Computed values

We ran HSE06 on As<sub>4</sub>BaSrZr<sub>2</sub> in P-3m1 (SL with (m, n) = (2, 2)) and found that its density of states N(E) averaged over approximately E<sub>F</sub> ± 0.4 eV is 0.123 states/eV per atom. We ran PBEsol on ordered Zn<sub>0.5</sub>Cd<sub>0.5</sub>S in P4/mmm (SL with (m, n) = (3, 3)) and found that its atomic volume is 17.9 Å³ per atom. When CuNbNi in Imma (SL with (m, n) = (1, 1)) is calculated with SevenNet-l3i5 (machine-learned potential), the Debye temperature from elastic constants is 377.7 K. We ran LDA on O<sub>8</sub>Si<sub>2</sub>TiW in Imm2 (SL with (m, n) = (1, 1)) and found that its density of states N(E) averaged over approximately E<sub>F</sub> ± 0.4 eV is 0.353 states/eV per atom, its largest atomic spin magnetic moment is 0.169 μB and its spin polarization around the Fermi energy is 9.27 %.